Simulation summary

Q: What does DFT (r2SCAN) give for Co2RhAl8 [Immm]?
A: The K$_0$ is 144 GPa.

Task: estimate the DFT (r2SCAN) result for YScAgAu [P4mm].
Answer: K$_0$ 91 GPa

Q: What does DFT (r2SCAN) give for Ag3Au3In2 [Pmmm]?
A: The K$_0$ is 108 GPa.

Q: What does DFT (r2SCAN) give for Ag3MnSc3S8 [R-3m]?
A: The K$_0$ is 69 GPa.